a Si dangling bond (backed by one Ge, one O and one Si) with added O near the interface of HfO2/SiO2 on Si0.5Ge0.5(001) strained to Si (d = 0.6 Å into Si$_{0.5}$Ge$_{0.5}$, measured from interface 1 (SiO$_{2}$ on the upper (001) face of Si$_{0.5}$Ge$_{0.5}$)) was studied in DFT-HSE06 (remark: one site in one model; the passivant also bonds to other atoms), where its net spin polarization N↑ − N↓ in charge state -1 equals 0.00 μB, its nearest-neighbour distance of the O atom (O–Si), q = -1 equals 1.637 Å and its net atomic charge on the O atom from IAO population analysis, charge state -1 equals -0.92 e.
Within DFT-r2SCAN, Sc substituting for Cu at the Σ5 (210)[001] symmetric tilt grain boundary in fcc Cu (one Sc atom per 0.14 nm² of boundary, pulled along its normal at 0 K with the lateral lattice held, 30-site bicrystal 3.6 Å across at its narrowest with boundaries 12 Å apart, strain counted from the clean bicrystal's length, tension positive) is found to have a normal stress at 0% strain of -3.2 GPa, a normal stress at 3% strain of 3.0 GPa, a normal stress at 6% strain of 8.1 GPa and a normal stress at 9% strain of 10.3 GPa.